First-principles data

Calculations on Al8 Mo3 (C2/m) (geometry optimized at the r²SCAN level, axis convention b < a < c) with r²SCAN with spin–orbit coupling (remark: its Fermi surface is small, so slight doping could change this greatly; it has a gap, or nearly one, in some functional, so may be no metal) yield a product of bulk resistivity and electron mean free path ρ$_{0λ}$ (constant λ, conductivity averaged over directions) of 456 ×10⁻¹⁶ Ω m². With DFT-r2SCAN, we obtain for Li2 Pd1 (P6/mmm) (remark: not checked against measurements; the phonons aren't converged; the lattice has imaginary phonons at 295 K in one or more functionals) an a-axis ρ₀λ figure of merit in the constant-mean-free-path approximation of 20.3 ×10⁻¹⁶ Ω m², a ρ₀λ product along c (constant mean free path approximation) of 7.33 ×10⁻¹⁶ Ω m² and a ρλ averaged over directions at constant λ of 12.8 ×10⁻¹⁶ Ω m². Calculations on bcc vanadium (geometry optimized at the r²SCAN level) with DFT-HSE06 yield a ρ₀λ product (constant mean free path approximation) of 3.59 ×10⁻¹⁶ Ω m². With LAK, we obtain for antifluorite diiridium phosphide (remark: not checked against measurements; the lattice has imaginary phonons at 295 K in one or more functionals) a ρ₀λ product (constant mean free path approximation) of 9.14 ×10⁻¹⁶ Ω m².